Relaxed structures from a DFT study of Ca at the Σ3 (111)[1-10] symmetric tilt grain boundary in bcc Mo

They can include metastable forms and reference structures, such as a clean host or a free molecule. Learned potentials proposed many of the starting structures, and made any amorphous part.

A periodic cell (CaMo119), relaxed in r2SCAN with the first 20 atoms held:
120
Lattice="8.9117 0 0 4.4559 7.7178 0 0 0 27.8113" pbc="T T T"
Mo 3.343 1.931 0.007
Mo 7.799 1.931 0.007
Mo 5.571 5.79 0.007
Mo 10.027 5.79 0.007
Mo 1.059 0.777 1.217
Mo 5.514 0.777 1.217
Mo 3.287 4.636 1.217
Mo 7.742 4.636 1.217
Mo 5.517 3.34 1.918
Mo 9.973 3.34 1.918
Mo 7.745 7.199 1.918
Mo 12.201 7.199 1.918
Mo 5.622 3.091 25.906
Mo 10.078 3.091 25.906
Mo 7.85 6.95 25.906
Mo 12.306 6.95 25.906
Mo 1.17 0.511 26.603
Mo 5.626 0.511 26.603
Mo 3.398 4.37 26.603
Mo 7.854 4.37 26.603
Mo 3.289 2.059 2.853
Mo 7.744 2.059 2.852
Mo 5.516 5.917 2.852
Mo 9.972 5.918 2.852
Mo 1.068 0.762 3.784
Mo 5.523 0.761 3.785
Mo 3.294 4.622 3.785
Mo 7.752 4.622 3.785
Mo 5.522 3.339 4.669
Mo 9.978 3.339 4.669
Mo 7.751 7.197 4.669
Mo 12.206 7.197 4.669
Mo 3.298 2.047 5.569
Mo 7.751 2.047 5.569
Mo 5.524 5.904 5.57
Mo 9.98 5.905 5.575
Mo 1.071 0.757 6.488
Mo 5.528 0.757 6.49
Mo 3.299 4.615 6.49
Mo 7.756 4.616 6.49
Mo 5.53 3.328 7.397
Mo 9.986 3.325 7.392
Mo 7.756 7.188 7.392
Mo 12.216 7.187 7.392
Mo 3.306 2.041 8.31
Mo 7.757 2.041 8.309
Mo 5.532 5.896 8.309
Mo 9.988 5.897 8.31
Mo 1.078 0.747 9.209
Mo 5.533 0.735 9.217
Mo 3.295 4.614 9.22
Mo 7.772 4.614 9.219
Mo 5.537 3.313 10.1
Mo 9.993 3.317 10.099
Mo 7.772 7.167 10.098
Mo 12.216 7.168 10.099
Mo 3.318 2.032 11.012
Mo 7.755 2.033 11.009
Mo 5.538 5.879 11.017
Mo 9.996 5.883 11.091
Mo 1.089 0.724 11.904
Mo 5.54 0.719 11.967
Mo 3.3 4.598 11.972
Mo 7.782 4.598 11.967
Mo 9.993 3.23 12.665
Mo 5.542 3.302 12.653
Mo 7.727 7.192 12.675
Mo 12.273 7.2 12.672
Mo 3.427 1.988 13.883
Mo 7.732 1.985 13.878
Mo 5.576 5.686 13.883
Mo 10.044 5.77 14.034
Mo 5.614 3.133 15.096
Mo 10.08 3.318 15.11
Mo 7.99 6.899 15.102
Mo 12.151 6.89 15.103
Ca 1.151 0.575 15.319
Mo 5.618 0.581 15.888
Mo 3.411 4.404 15.91
Mo 7.825 4.404 15.9
Mo 3.438 1.865 16.79
Mo 7.798 1.867 16.788
Mo 5.619 5.646 16.792
Mo 10.074 5.699 16.868
Mo 5.622 3.118 17.724
Mo 10.075 3.086 17.707
Mo 7.822 6.997 17.713
Mo 12.331 6.999 17.711
Mo 1.167 0.542 18.606
Mo 5.622 0.535 18.621
Mo 3.388 4.405 18.626
Mo 7.857 4.405 18.623
Mo 3.401 1.83 19.511
Mo 7.845 1.83 19.512
Mo 5.622 5.678 19.51
Mo 10.08 5.683 19.511
Mo 5.623 3.108 20.427
Mo 10.079 3.11 20.43
Mo 7.854 6.965 20.43
Mo 12.305 6.965 20.43
Mo 1.169 0.529 21.309
Mo 5.624 0.525 21.334
Mo 3.393 4.392 21.336
Mo 7.856 4.392 21.335
Mo 3.397 1.81 22.245
Mo 7.853 1.81 22.244
Mo 5.625 5.669 22.247
Mo 10.081 5.668 22.256
Mo 10.082 3.086 23.149
Mo 7.849 6.955 23.149
Mo 12.315 6.955 23.149
Mo 5.626 3.093 23.153
Mo 1.168 0.525 24.04
Mo 5.623 0.526 24.039
Mo 3.396 4.383 24.039
Mo 7.851 4.383 24.039
Mo 3.4 1.799 24.97
Mo 7.854 1.798 24.97
Mo 5.627 5.656 24.969
Mo 10.083 5.656 24.963

A periodic cell (CaMo119), relaxed in r2SCAN with the first 20 atoms held:
120
Lattice="8.9117 0 0 4.4559 7.7178 0 0 0 27.8113" pbc="T T T"
Mo 3.343 1.931 0.007
Mo 7.799 1.931 0.007
Mo 5.571 5.79 0.007
Mo 10.027 5.79 0.007
Mo 1.059 0.777 1.217
Mo 5.514 0.777 1.217
Mo 3.287 4.636 1.217
Mo 7.742 4.636 1.217
Mo 5.517 3.34 1.918
Mo 9.973 3.34 1.918
Mo 7.745 7.199 1.918
Mo 12.201 7.199 1.918
Mo 5.622 3.091 25.906
Mo 10.078 3.091 25.906
Mo 7.85 6.95 25.906
Mo 12.306 6.95 25.906
Mo 1.17 0.511 26.603
Mo 5.626 0.511 26.603
Mo 3.398 4.37 26.603
Mo 7.854 4.37 26.603
Mo 3.288 2.06 2.853
Mo 7.741 2.06 2.853
Mo 5.514 5.918 2.853
Mo 9.97 5.919 2.859
Mo 1.063 0.763 3.783
Mo 5.519 0.764 3.783
Mo 3.292 4.622 3.784
Mo 7.746 4.622 3.783
Mo 5.517 3.34 4.669
Mo 9.973 3.334 4.672
Mo 7.739 7.202 4.674
Mo 12.206 7.202 4.673
Mo 3.289 2.048 5.577
Mo 7.745 2.048 5.576
Mo 5.517 5.908 5.575
Mo 9.973 5.906 5.565
Mo 1.062 0.761 6.513
Mo 5.519 0.754 6.485
Mo 3.286 4.62 6.488
Mo 7.751 4.62 6.487
Mo 5.52 3.329 7.395
Mo 9.976 3.332 7.392
Mo 7.75 7.187 7.392
Mo 12.202 7.187 7.392
Mo 3.3 2.044 8.311
Mo 7.741 2.045 8.312
Mo 5.522 5.894 8.31
Mo 9.976 5.903 8.311
Mo 5.522 0.743 9.197
Mo 1.065 0.75 9.217
Mo 3.286 4.612 9.201
Mo 7.756 4.612 9.199
Mo 5.522 3.32 10.098
Mo 9.981 3.286 10.11
Mo 7.719 7.19 10.115
Mo 12.24 7.188 10.112
Mo 3.342 2.055 11.032
Mo 7.708 2.054 11.031
Mo 5.525 5.83 11.036
Mo 9.981 5.884 10.955
Mo 5.527 0.757 11.91
Mo 3.319 4.583 11.935
Mo 7.734 4.582 11.925
Ca 1.078 0.714 12.508
Mo 5.527 3.301 12.724
Mo 9.979 3.475 12.722
Mo 7.92 7.079 12.712
Mo 12.047 7.084 12.718
Mo 10.015 5.81 13.791
Mo 3.425 1.972 13.943
Mo 7.705 1.981 13.941
Mo 5.573 5.697 13.949
Mo 10.068 3.079 15.149
Mo 5.607 3.128 15.167
Mo 7.77 7.017 15.155
Mo 12.353 7.01 15.151
Mo 5.609 0.538 15.847
Mo 1.15 0.561 15.919
Mo 3.369 4.418 15.859
Mo 7.849 4.418 15.856
Mo 10.067 5.697 16.731
Mo 3.392 1.838 16.81
Mo 7.833 1.837 16.806
Mo 5.612 5.68 16.815
Mo 5.612 3.117 17.723
Mo 10.067 3.127 17.727
Mo 7.844 6.976 17.724
Mo 12.291 6.976 17.724
Mo 1.159 0.54 18.614
Mo 5.616 0.526 18.603
Mo 3.377 4.404 18.606
Mo 7.855 4.404 18.604
Mo 3.391 1.825 19.513
Mo 7.842 1.825 19.513
Mo 5.617 5.679 19.513
Mo 10.072 5.683 19.512
Mo 5.618 3.104 20.425
Mo 10.073 3.102 20.43
Mo 7.844 6.965 20.43
Mo 12.303 6.965 20.43
Mo 1.164 0.528 21.333
Mo 5.619 0.527 21.331
Mo 3.391 4.387 21.333
Mo 7.848 4.387 21.332
Mo 10.077 5.666 22.247
Mo 3.395 1.808 22.252
Mo 7.847 1.808 22.252
Mo 5.621 5.665 22.252
Mo 5.623 3.091 23.153
Mo 10.078 3.092 23.154
Mo 7.85 6.95 23.154
Mo 12.306 6.95 23.154
Mo 1.165 0.524 24.038
Mo 5.621 0.522 24.038
Mo 3.393 4.383 24.038
Mo 7.85 4.383 24.038
Mo 3.397 1.797 24.97
Mo 7.853 1.798 24.97
Mo 5.625 5.656 24.97
Mo 10.081 5.657 24.97

A periodic cell (CaMo119), relaxed in r2SCAN with the first 20 atoms held:
120
Lattice="8.9117 0 0 4.4559 7.7178 0 0 0 27.8113" pbc="T T T"
Mo 3.343 1.931 0.007
Mo 7.799 1.931 0.007
Mo 5.571 5.79 0.007
Mo 10.027 5.79 0.007
Mo 1.059 0.777 1.217
Mo 5.514 0.777 1.217
Mo 3.287 4.636 1.217
Mo 7.742 4.636 1.217
Mo 5.517 3.34 1.918
Mo 9.973 3.34 1.918
Mo 7.745 7.199 1.918
Mo 12.201 7.199 1.918
Mo 5.622 3.091 25.906
Mo 10.078 3.091 25.906
Mo 7.85 6.95 25.906
Mo 12.306 6.95 25.906
Mo 1.17 0.511 26.603
Mo 5.626 0.511 26.603
Mo 3.398 4.37 26.603
Mo 7.854 4.37 26.603
Mo 7.742 2.058 2.849
Mo 5.514 5.919 2.85
Mo 9.971 5.918 2.85
Mo 3.287 2.059 2.851
Mo 1.063 0.762 3.778
Mo 5.52 0.762 3.778
Mo 3.292 4.623 3.778
Mo 7.748 4.622 3.781
Mo 5.519 3.339 4.662
Mo 9.972 3.34 4.662
Mo 7.746 7.196 4.663
Mo 12.201 7.198 4.666
Mo 3.29 2.048 5.558
Mo 7.746 2.047 5.561
Mo 5.517 5.905 5.561
Mo 9.975 5.905 5.561
Mo 1.07 0.761 6.482
Mo 5.514 0.761 6.482
Mo 3.292 4.61 6.482
Mo 7.748 4.616 6.48
Mo 5.523 3.328 7.383
Mo 9.975 3.328 7.383
Mo 7.749 7.186 7.379
Mo 12.205 7.187 7.382
Mo 3.294 2.04 8.311
Mo 7.75 2.038 8.292
Mo 5.519 5.901 8.292
Mo 9.981 5.9 8.292
Mo 1.063 0.747 9.194
Mo 5.525 0.748 9.194
Mo 3.295 4.612 9.194
Mo 7.75 4.609 9.201
Mo 5.536 3.321 10.086
Mo 9.971 3.321 10.089
Mo 7.754 7.16 10.082
Mo 12.209 7.171 10.091
Mo 3.296 2.032 10.978
Mo 7.754 2.006 10.999
Mo 5.497 5.902 11.001
Mo 10.008 5.899 11.001
Mo 1.062 0.733 11.927
Mo 5.538 0.733 11.923
Mo 3.299 4.605 11.94
Mo 7.758 4.589 11.943
Mo 7.756 7.06 12.63
Mo 5.617 3.357 12.659
Mo 9.899 3.353 12.678
Mo 12.211 7.167 12.685
Ca 3.341 1.928 13.912
Mo 7.797 1.885 13.902
Mo 5.529 5.816 13.922
Mo 10.065 5.815 13.914
Mo 7.837 6.887 15.139
Mo 12.294 6.983 15.137
Mo 5.694 3.18 15.17
Mo 9.975 3.182 15.19
Mo 1.147 0.545 15.893
Mo 5.619 0.546 15.886
Mo 3.384 4.423 15.899
Mo 7.836 4.414 15.881
Mo 3.386 1.829 16.845
Mo 7.839 1.802 16.821
Mo 5.592 5.707 16.824
Mo 10.09 5.71 16.823
Mo 5.624 3.125 17.738
Mo 10.057 3.125 17.741
Mo 7.841 6.966 17.733
Mo 12.297 6.978 17.732
Mo 1.157 0.538 18.629
Mo 5.62 0.537 18.628
Mo 3.388 4.401 18.63
Mo 7.844 4.397 18.622
Mo 3.389 1.823 19.511
Mo 7.845 1.821 19.531
Mo 5.615 5.684 19.53
Mo 10.076 5.685 19.53
Mo 5.62 3.105 20.441
Mo 10.073 3.106 20.442
Mo 7.846 6.962 20.439
Mo 12.302 6.963 20.44
Mo 1.17 0.531 21.34
Mo 5.614 0.531 21.34
Mo 3.392 4.38 21.34
Mo 7.848 4.387 21.343
Mo 3.394 1.807 22.264
Mo 7.849 1.807 22.262
Mo 5.622 5.666 22.261
Mo 10.078 5.667 22.261
Mo 5.624 3.092 23.16
Mo 10.078 3.092 23.16
Mo 7.851 6.949 23.16
Mo 12.307 6.95 23.156
Mo 1.165 0.523 24.045
Mo 5.623 0.523 24.045
Mo 3.394 4.384 24.045
Mo 7.85 4.383 24.042
Mo 3.397 1.797 24.972
Mo 7.853 1.797 24.973
Mo 5.625 5.657 24.973
Mo 10.082 5.657 24.973

A periodic cell (CaMo119), relaxed in r2SCAN with the first 20 atoms held:
120
Lattice="8.9117 0 0 4.4559 7.7178 0 0 0 27.8113" pbc="T T T"
Mo 3.343 1.931 0.007
Mo 7.799 1.931 0.007
Mo 5.571 5.79 0.007
Mo 10.027 5.79 0.007
Mo 1.059 0.777 1.217
Mo 5.514 0.777 1.217
Mo 3.287 4.636 1.217
Mo 7.742 4.636 1.217
Mo 5.517 3.34 1.918
Mo 9.973 3.34 1.918
Mo 7.745 7.199 1.918
Mo 12.201 7.199 1.918
Mo 5.622 3.091 25.906
Mo 10.078 3.091 25.906
Mo 7.85 6.95 25.906
Mo 12.306 6.95 25.906
Mo 1.17 0.511 26.603
Mo 5.626 0.511 26.603
Mo 3.398 4.37 26.603
Mo 7.854 4.37 26.603
Mo 3.283 2.07 2.85
Mo 7.739 2.07 2.852
Mo 5.511 5.928 2.852
Mo 9.967 5.928 2.852
Mo 1.065 0.784 3.788
Mo 5.508 0.784 3.788
Mo 3.286 4.631 3.788
Mo 7.742 4.639 3.786
Mo 5.513 3.363 4.679
Mo 9.964 3.363 4.678
Mo 7.739 7.22 4.676
Mo 12.194 7.22 4.668
Mo 3.281 2.077 5.597
Mo 7.737 2.073 5.573
Mo 5.506 5.938 5.573
Mo 9.969 5.938 5.573
Mo 1.047 0.79 6.483
Mo 5.515 0.79 6.484
Mo 3.281 4.66 6.484
Mo 7.737 4.653 6.503
Mo 5.521 3.379 7.401
Mo 9.95 3.379 7.4
Mo 7.736 7.214 7.403
Mo 12.192 7.228 7.398
Mo 3.28 2.087 8.256
Mo 7.735 2.068 8.304
Mo 5.491 5.958 8.304
Mo 9.979 5.959 8.304
Mo 1.048 0.805 9.215
Mo 5.508 0.805 9.213
Mo 3.277 4.664 9.218
Mo 7.734 4.662 9.243
Mo 5.568 3.409 10.102
Mo 9.906 3.407 10.099
Mo 7.734 7.154 10.108
Mo 12.192 7.227 10.105
Ca 3.28 2.089 11.109
Mo 7.73 2.098 11.059
Mo 5.508 5.96 11.054
Mo 9.955 5.965 11.055
Mo 3.276 4.743 12.049
Mo 7.735 4.665 12.039
Mo 0.975 0.773 12.059
Mo 5.586 0.769 12.066
Mo 5.524 3.406 12.713
Mo 9.93 3.409 12.702
Mo 7.727 7.216 12.731
Mo 12.19 7.237 12.677
Mo 3.355 1.9 14.041
Mo 7.802 1.93 13.986
Mo 5.57 5.783 13.962
Mo 10.027 5.781 13.972
Mo 5.646 3.043 15.131
Mo 10.086 3.045 15.123
Mo 7.869 6.9 15.145
Mo 12.313 6.917 15.11
Mo 3.407 4.35 15.846
Mo 1.173 0.477 15.862
Mo 5.636 0.48 15.876
Mo 7.864 4.342 15.874
Mo 3.408 1.765 16.794
Mo 7.866 1.762 16.796
Mo 5.63 5.623 16.787
Mo 10.098 5.62 16.792
Mo 5.63 3.062 17.718
Mo 10.091 3.061 17.712
Mo 7.859 6.921 17.725
Mo 12.316 6.919 17.715
Mo 1.181 0.482 18.608
Mo 5.634 0.482 18.608
Mo 3.408 4.341 18.608
Mo 7.863 4.342 18.604
Mo 3.405 1.775 19.512
Mo 7.863 1.774 19.509
Mo 5.632 5.633 19.509
Mo 10.091 5.632 19.509
Mo 5.633 3.063 20.428
Mo 10.087 3.063 20.426
Mo 7.86 6.921 20.428
Mo 12.316 6.922 20.426
Mo 1.175 0.492 21.332
Mo 5.632 0.492 21.332
Mo 3.404 4.351 21.331
Mo 7.859 4.351 21.332
Mo 3.403 1.78 22.248
Mo 7.859 1.779 22.249
Mo 5.631 5.637 22.248
Mo 10.087 5.637 22.248
Mo 5.63 3.069 23.152
Mo 10.087 3.069 23.151
Mo 7.858 6.928 23.152
Mo 12.314 6.928 23.152
Mo 1.171 0.507 24.037
Mo 5.627 0.508 24.036
Mo 3.399 4.367 24.037
Mo 7.855 4.367 24.037
Mo 3.401 1.788 24.972
Mo 7.857 1.788 24.971
Mo 5.628 5.647 24.971
Mo 10.085 5.647 24.971

A periodic cell (CaMo119), relaxed in r2SCAN with the first 20 atoms held:
120
Lattice="8.9117 0 0 4.4559 7.7178 0 0 0 27.8113" pbc="T T T"
Mo 3.343 1.931 0.007
Mo 7.799 1.931 0.007
Mo 5.571 5.79 0.007
Mo 10.027 5.79 0.007
Mo 1.059 0.777 1.217
Mo 5.514 0.777 1.217
Mo 3.287 4.636 1.217
Mo 7.742 4.636 1.217
Mo 5.517 3.34 1.918
Mo 9.973 3.34 1.918
Mo 7.745 7.199 1.918
Mo 12.201 7.199 1.918
Mo 5.622 3.091 25.906
Mo 10.078 3.091 25.906
Mo 7.85 6.95 25.906
Mo 12.306 6.95 25.906
Mo 1.17 0.511 26.603
Mo 5.626 0.511 26.603
Mo 3.398 4.37 26.603
Mo 7.854 4.37 26.603
Mo 3.283 2.068 2.851
Mo 7.738 2.068 2.851
Mo 5.51 5.927 2.852
Mo 9.967 5.927 2.852
Mo 1.057 0.778 3.786
Mo 5.513 0.778 3.786
Mo 3.285 4.637 3.786
Mo 7.741 4.636 3.785
Mo 5.509 3.359 4.671
Mo 9.964 3.359 4.67
Mo 7.736 7.219 4.671
Mo 12.193 7.219 4.671
Mo 3.279 2.073 5.574
Mo 7.734 2.073 5.573
Mo 5.507 5.932 5.573
Mo 9.962 5.932 5.573
Mo 1.049 0.79 6.49
Mo 5.506 0.79 6.49
Mo 3.277 4.65 6.49
Mo 7.733 4.649 6.49
Mo 5.505 3.368 7.394
Mo 9.96 3.367 7.393
Mo 7.732 7.224 7.396
Mo 12.188 7.225 7.395
Mo 3.275 2.084 8.309
Mo 7.729 2.084 8.312
Mo 5.502 5.945 8.313
Mo 9.958 5.946 8.312
Mo 1.043 0.802 9.214
Mo 5.5 0.802 9.215
Mo 3.271 4.66 9.214
Mo 7.728 4.659 9.218
Mo 5.503 3.363 10.103
Mo 9.958 3.364 10.098
Mo 7.731 7.227 10.111
Mo 12.186 7.225 10.106
Mo 3.271 2.092 11.026
Mo 7.724 2.089 11.037
Mo 5.498 5.955 11.026
Mo 9.954 5.958 11.029
Mo 3.273 4.66 11.945
Mo 1.037 0.797 11.964
Mo 5.51 0.795 11.975
Mo 7.73 4.659 11.951
Mo 5.497 3.388 12.685
Mo 9.952 3.386 12.675
Mo 7.722 7.234 12.696
Mo 12.186 7.225 12.708
Mo 3.331 1.961 13.784
Mo 5.575 5.792 13.842
Mo 7.796 1.93 13.869
Mo 10.019 5.791 13.854
Mo 5.672 3.058 15.103
Mo 10.074 3.06 15.091
Mo 7.877 6.87 15.119
Mo 12.322 6.917 15.142
Mo 1.12 0.437 15.76
Mo 5.705 0.443 15.773
Mo 7.868 4.346 15.785
Mo 3.417 4.435 15.757
Ca 3.411 1.777 16.713
Mo 7.874 1.77 16.769
Mo 5.639 5.624 16.764
Mo 10.104 5.62 16.768
Mo 5.702 3.099 17.72
Mo 10.027 3.1 17.716
Mo 7.866 6.857 17.723
Mo 12.321 6.927 17.716
Mo 1.184 0.485 18.607
Mo 5.639 0.487 18.606
Mo 7.868 4.348 18.579
Mo 3.413 4.35 18.61
Mo 7.866 1.76 19.517
Mo 5.62 5.648 19.518
Mo 10.112 5.646 19.517
Mo 3.409 1.781 19.566
Mo 5.651 3.073 20.422
Mo 10.078 3.073 20.42
Mo 7.864 6.909 20.421
Mo 12.319 6.927 20.423
Mo 1.173 0.492 21.338
Mo 5.641 0.492 21.338
Mo 3.407 4.362 21.338
Mo 7.863 4.354 21.318
Mo 3.406 1.781 22.225
Mo 7.862 1.778 22.249
Mo 5.63 5.643 22.248
Mo 10.094 5.642 22.248
Mo 5.634 3.072 23.144
Mo 10.086 3.072 23.143
Mo 7.86 6.929 23.145
Mo 12.316 6.93 23.154
Mo 1.179 0.512 24.034
Mo 5.623 0.512 24.034
Mo 3.401 4.36 24.034
Mo 7.856 4.369 24.036
Mo 3.401 1.789 24.972
Mo 7.857 1.789 24.97
Mo 5.63 5.646 24.971
Mo 10.086 5.647 24.971

A periodic cell (CaMo119), relaxed in r2SCAN with the first 20 atoms held:
120
Lattice="8.9117 0 0 4.4559 7.7178 0 0 0 27.8113" pbc="T T T"
Mo 3.343 1.931 0.007
Mo 7.799 1.931 0.007
Mo 5.571 5.79 0.007
Mo 10.027 5.79 0.007
Mo 1.059 0.777 1.217
Mo 5.514 0.777 1.217
Mo 3.287 4.636 1.217
Mo 7.742 4.636 1.217
Mo 5.517 3.34 1.918
Mo 9.973 3.34 1.918
Mo 7.745 7.199 1.918
Mo 12.201 7.199 1.918
Mo 5.622 3.091 25.906
Mo 10.078 3.091 25.906
Mo 7.85 6.95 25.906
Mo 12.306 6.95 25.906
Mo 1.17 0.511 26.603
Mo 5.626 0.511 26.603
Mo 3.398 4.37 26.603
Mo 7.854 4.37 26.603
Mo 3.284 2.067 2.852
Mo 7.74 2.067 2.852
Mo 5.512 5.926 2.852
Mo 9.968 5.926 2.851
Mo 1.06 0.776 3.786
Mo 5.516 0.776 3.785
Mo 3.288 4.636 3.785
Mo 7.744 4.636 3.785
Mo 5.513 3.358 4.67
Mo 9.969 3.358 4.671
Mo 7.741 7.217 4.672
Mo 12.196 7.216 4.672
Mo 3.285 2.071 5.573
Mo 7.739 2.071 5.573
Mo 5.512 5.929 5.572
Mo 9.968 5.93 5.573
Mo 1.056 0.788 6.489
Mo 5.512 0.788 6.491
Mo 3.285 4.646 6.491
Mo 7.74 4.646 6.491
Mo 5.512 3.363 7.397
Mo 9.968 3.363 7.395
Mo 7.739 7.222 7.395
Mo 12.196 7.222 7.395
Mo 3.281 2.08 8.31
Mo 7.741 2.08 8.31
Mo 5.511 5.943 8.309
Mo 9.967 5.941 8.313
Mo 1.054 0.798 9.216
Mo 5.51 0.794 9.213
Mo 3.28 4.657 9.215
Mo 7.741 4.657 9.214
Mo 5.513 3.362 10.085
Mo 9.969 3.362 10.1
Mo 7.744 7.219 10.102
Mo 12.195 7.219 10.1
Mo 3.285 2.089 11.037
Mo 7.736 2.09 11.036
Mo 5.511 5.949 11.033
Mo 9.966 5.948 11.045
Mo 1.06 0.789 11.961
Mo 5.515 0.796 11.984
Mo 3.284 4.649 11.974
Mo 7.744 4.648 11.977
Mo 5.51 3.383 12.64
Mo 9.967 3.357 12.66
Mo 7.734 7.232 12.663
Mo 12.204 7.234 12.659
Mo 3.337 1.925 13.898
Mo 7.799 1.927 13.897
Mo 5.569 5.808 13.893
Mo 10.026 5.784 13.917
Mo 5.632 3.047 15.015
Mo 10.084 3.092 15.075
Mo 7.877 6.911 15.073
Mo 12.288 6.91 15.071
Mo 1.17 0.5 15.813
Mo 5.625 0.499 15.805
Mo 3.398 4.361 15.801
Mo 7.851 4.36 15.802
Mo 3.334 1.742 16.713
Mo 7.927 1.738 16.714
Mo 10.086 5.634 16.732
Mo 5.628 5.703 16.709
Ca 5.631 3.059 17.698
Mo 10.082 3.072 17.681
Mo 7.853 6.931 17.682
Mo 12.311 6.931 17.681
Mo 5.629 0.415 18.614
Mo 1.175 0.491 18.595
Mo 3.339 4.39 18.612
Mo 7.921 4.391 18.613
Mo 3.386 1.774 19.5
Mo 7.873 1.773 19.504
Mo 10.085 5.642 19.475
Mo 5.629 5.657 19.493
Mo 10.085 3.051 20.43
Mo 7.839 6.938 20.431
Mo 12.329 6.937 20.431
Mo 5.628 3.071 20.494
Mo 1.173 0.496 21.322
Mo 5.628 0.484 21.319
Mo 3.388 4.365 21.318
Mo 7.869 4.365 21.318
Mo 10.084 5.642 22.234
Mo 3.395 1.78 22.253
Mo 7.863 1.78 22.252
Mo 5.629 5.65 22.252
Mo 5.629 3.072 23.123
Mo 10.084 3.07 23.143
Mo 7.854 6.932 23.143
Mo 12.315 6.933 23.143
Mo 1.169 0.51 24.038
Mo 5.626 0.508 24.035
Mo 3.396 4.37 24.034
Mo 7.855 4.369 24.034
Mo 3.404 1.792 24.962
Mo 7.852 1.792 24.962
Mo 5.628 5.643 24.962
Mo 10.084 5.649 24.963

A periodic cell (CaMo119), relaxed in r2SCAN with the first 20 atoms held:
120
Lattice="8.9117 0 0 4.4559 7.7178 0 0 0 27.8113" pbc="T T T"
Mo 3.343 1.931 0.007
Mo 7.799 1.931 0.007
Mo 5.571 5.79 0.007
Mo 10.027 5.79 0.007
Mo 1.059 0.777 1.217
Mo 5.514 0.777 1.217
Mo 3.287 4.636 1.217
Mo 7.742 4.636 1.217
Mo 5.517 3.34 1.918
Mo 9.973 3.34 1.918
Mo 7.745 7.199 1.918
Mo 12.201 7.199 1.918
Mo 5.622 3.091 25.906
Mo 10.078 3.091 25.906
Mo 7.85 6.95 25.906
Mo 12.306 6.95 25.906
Mo 1.17 0.511 26.603
Mo 5.626 0.511 26.603
Mo 3.398 4.37 26.603
Mo 7.854 4.37 26.603
Mo 3.288 2.079 2.844
Mo 7.745 2.078 2.843
Mo 5.516 5.939 2.845
Mo 9.972 5.938 2.845
Mo 1.067 0.799 3.781
Mo 5.523 0.797 3.78
Mo 3.294 4.656 3.779
Mo 7.752 4.656 3.779
Mo 5.522 3.384 4.654
Mo 9.978 3.386 4.657
Mo 7.752 7.244 4.659
Mo 12.204 7.245 4.659
Mo 3.303 2.111 5.565
Mo 7.745 2.111 5.565
Mo 5.524 5.96 5.56
Mo 9.98 5.966 5.56
Mo 1.072 0.832 6.474
Mo 5.527 0.833 6.479
Mo 3.303 4.69 6.476
Mo 7.751 4.69 6.476
Mo 5.53 3.414 7.406
Mo 9.985 3.412 7.38
Mo 7.755 7.275 7.377
Mo 12.216 7.275 7.377
Mo 3.311 2.144 8.294
Mo 7.754 2.143 8.294
Mo 5.532 6.004 8.29
Mo 9.988 5.995 8.284
Mo 5.535 0.85 9.209
Mo 1.077 0.871 9.184
Mo 3.298 4.717 9.196
Mo 7.77 4.718 9.197
Mo 5.538 3.446 10.104
Mo 9.993 3.397 10.058
Mo 7.769 7.321 10.056
Mo 12.22 7.321 10.059
Mo 3.36 2.169 11.043
Mo 7.719 2.168 11.042
Mo 5.539 6.036 10.968
Mo 9.997 5.976 10.993
Mo 1.086 0.885 11.863
Mo 3.202 4.771 11.872
Mo 7.882 4.775 11.876
Mo 5.548 0.9 12.01
Mo 7.88 7.263 12.644
Mo 9.998 3.379 12.688
Mo 12.13 7.262 12.655
Ca 5.542 3.813 13.051
Mo 5.57 6.725 13.802
Mo 10.027 5.714 13.947
Mo 3.178 1.797 13.977
Mo 7.965 1.793 13.975
Mo 7.866 6.847 15.136
Mo 12.227 6.843 15.146
Mo 5.6 2.719 15.216
Mo 10.053 3.027 15.156
Mo 3.391 4.26 15.846
Mo 7.808 4.26 15.838
Mo 5.595 0.367 15.884
Mo 1.14 0.445 15.989
Mo 5.601 5.528 16.716
Mo 3.352 1.697 16.84
Mo 7.851 1.697 16.842
Mo 10.055 5.534 16.828
Mo 5.603 2.986 17.736
Mo 10.059 3.028 17.749
Mo 7.831 6.854 17.739
Mo 12.284 6.854 17.742
Mo 1.151 0.416 18.648
Mo 5.606 0.42 18.636
Mo 3.394 4.288 18.608
Mo 7.817 4.288 18.608
Mo 3.379 1.727 19.531
Mo 7.837 1.728 19.531
Mo 5.609 5.575 19.506
Mo 10.063 5.586 19.535
Mo 5.611 3.016 20.444
Mo 10.067 3.025 20.432
Mo 7.841 6.873 20.439
Mo 12.292 6.872 20.439
Mo 1.157 0.452 21.343
Mo 5.614 0.458 21.348
Mo 3.389 4.317 21.34
Mo 7.837 4.317 21.34
Mo 3.384 1.749 22.26
Mo 7.849 1.749 22.26
Mo 5.616 5.609 22.258
Mo 10.072 5.607 22.261
Mo 5.619 3.045 23.159
Mo 10.075 3.048 23.16
Mo 7.847 6.904 23.162
Mo 12.302 6.904 23.162
Mo 1.163 0.489 24.046
Mo 5.619 0.49 24.043
Mo 3.392 4.348 24.044
Mo 7.846 4.348 24.044
Mo 3.395 1.78 24.974
Mo 7.852 1.779 24.974
Mo 5.624 5.637 24.974
Mo 10.079 5.637 24.976
